Calculated properties

## ordered Si0.75Ge0.25C [Amm2]
HSE06+BSE results
n_BSE(589 nm): 2.728

## Mo2AsN [Pmm2]
MACE-MPA-0 (machine-learned potential) results
bulk modulus: 224 GPa